DFT results

Formula & Symmetry & Case & Theory & Remark & Calculated band gap [eV] \\
\hline
FeO$_{9}$RuSr$_{3}$Zr & P3m1, #156 & - & r2SCAN & doubtful & 0.00 \\
YUO4 & P4/mmm & +2.4% biaxial strain in the (001) plane & PBEsol+U+SOC & doubtful & 0.00 \\